Within r²SCAN, Cu diffusion along the Σ19 (331)[1-10] symmetric tilt grain boundary in fcc Al (remark: this method missed its lab check) is found to have a migration barrier of the Cu_Al–V_Al complex in the [1-10] direction of 0.58 eV, a migration barrier of the Cu_Al–V_Al complex in the [11-6] direction of 0.97 eV, a Cu interstitial(cy) migration barrier along [1-10] of 0.19 eV and a Cu interstitial(cy) migration barrier along [11-6] of 1.32 eV.